| Crystal | Case | Functional | Remark | Result |
|---|---|---|---|---|
| O vacancy in the vicinity of the a-Al2O3/a-HfO2 interface | 0.1 Å into the amorphous Al2O3 from interface 1 | TASK | one site in one model; the glass itself may hold the carrier; the same calculation in HSE06 missed its lab check | transition level above valence band of amorphous HfO2 (-1/-2) 5.17 eV |
| indium interstitial near the heterointerface of an amorphous HfO2 film on amorphous In3GaZn2O8 | 1.0 Å into the amorphous HfO2 from interface 1, bonded to 4 O at charge +3, bonded to 1 In + 3 O at charge +1 | hybrid DFT (HSE06) | one site in one model; a metastable level; includes a wider rearrangement of the stack; not converged with the cell's size; this method missed its lab check | transition level above valence band of amorphous HfO2 (+2/+1) 1.75 eV; transition level below conduction band of amorphous HfO2 (+2/+1) 3.81 eV |
| substitutional N on an O site near the amorphous HfO2/amorphous SiO2 interface | 1.3 Å into the amorphous HfO2 from interface 1, at a site bonded to 3 Hf | TASK | one site in one model; a metastable level in HSE06; includes a wider rearrangement of the stack; an unsure charge correction; the same calculation in HSE06 missed its lab check | transition level above valence band of amorphous HfO2 (+3/+2) 0.89 eV |